First-principles data

vdW-DF predicts that YFI2 [P63/mmc] (+1.5% biaxial strain in the (11-20) plane) has a lowest Γ-point phonon frequency excluding acoustic modes (imaginary reported as negative) of 21.39 cm^-1. PBEsol predicts that MgFe₂Y₃ [#123] has a lowest Γ-point phonon frequency excluding acoustic modes (imaginary reported as negative) of 63.46 cm^-1.